Calculations on PaBeC in Cmcm, #63 with phonons alone in PBEsol, at 300 K yield an electron mean free path at 300 K of 5.0 nm.